Crystal & Symmetry & Case & Theory & Remark & Result \\
\hline
In$_2$GaAlAs$_4$ & Cm & - & PBE+D3(BJ) & - & calculated band gap 0.29 eV \\
TiSnAs2Te2 & Imm2 & - & optB88-vdW & - & density of states within about 0.2 eV of the Fermi level 0.598 states/eV per atom \\
GdAu$_2$ & P6/mmm & 3 GPa & DFT (PBEsol) & - & transverse speed of sound in a polycrystal 1.319 km/s; elastic Debye temperature 162.3 K \\
Mo2S3Se & - & sheet, -2.4% biaxial strain in its plane & BLYP & doubtful & electron affinity 3.94 eV \\
LiCa$_2$ReO$_6$ & Fm$\bar{3}$m & - & DFT (r2SCAN) & - & volume 11.2 Å³/atom \\
AgAu$_2$Sn & F$\bar{4}$3m & - & RPBE & - & density of states within about 0.2 eV of the Fermi level 0.279 states/eV per atom; mean Fermi velocity 9.353 10⁵ m/s \\
SrPbO$_2$ & Pma2 & at the lattice parameters of BaPbO$_2$ & DFT (PBE) & - & calculated band gap 1.66 eV \\
CdHgZn$_2$Te$_4$ & Cm & uniaxial strain ε = +1% along [010] & DFT (PBE) & - & calculated smallest direct gap 0.323 eV \\
NbMoS$_3$Se & P3m1 & - & PET-OMat-S (machine-learned potential) & doubtful: it includes the strain energy of another functional's geometry & formation energy -0.85 eV/atom \\
Mg$_{14}$SnSb & Amm2 & ε$_{biax}$ = +2.4% in the (001) plane, all other strains zero & DFT (PBEsol) & - & mean distance to the nearest neighbour 3.152 Å; shortest distance from Sn to its first shell of neighbours 3.151 Å; longest distance from Sn to its first shell of neighbours 3.480 Å \\
MgNi$_3$O$_4$ & R$\bar{3}$m & ε$_{biax}$ = -2.4% in the (11$\bar{2}$0) plane & DFT (PBEsol) & - & magnetic moment 0.00 μB/atom \\
AuCuSnBi & P3m1 & - & MACE-MPA-0 (machine-learned potential) & - & volume 22.8 Å³/atom \\